BLYP predicts that SrCaPtZn (F-43m) has a calculated bandgap energy of 0.0 eV.